Calculations on AgInBi (F-43m) with r2SCAN+rVV10 yield an imaginary part of the interband dielectric function at 0.5 eV of 25, an imaginary part of the interband dielectric function at 0.75 eV of 26, an imaginary part of the interband dielectric function at 1 eV of 29, an imaginary part of the interband dielectric function at 1.25 eV of 51, an imaginary part of the interband dielectric function at 1.5 eV of 25 and an imaginary part of the interband dielectric function at 2 eV of 12.
Calculations on C2H3KS3 (P21/c) with r2SCAN+rVV10 yield a band gap pressure coefficient of -69.0 meV/GPa, a computed ∂E$_g$/∂(ln V) of 0.82 eV, a computed dE_g^dir/d ln V of 0.71 eV and a hydrostatic bulk modulus of 12.0 GPa.
With r²SCAN, we obtain for La2Co2Cu (Immm) a log-log slope of magnetic moment versus volume of 1.57 and a hydrostatic bulk modulus of 69.1 GPa.
With r2SCAN shifted to the HSE06 gap, we obtain for Th(HSO4)2(SO4) (P-1) a threshold energy for direct absorption of 1 per micrometer of 6.91 eV, a computed onset energy in excess of the band gap E$_g$ of 0.01 eV, a threshold energy for direct absorption of 10 per micrometer of 7.12 eV, an α$_{direct}$ at λ = 589 nm of 0.00 per μm and a η$_{max}$ of an ideal 0.5 μm thick solar cell (direct transitions only) of 0.0 %.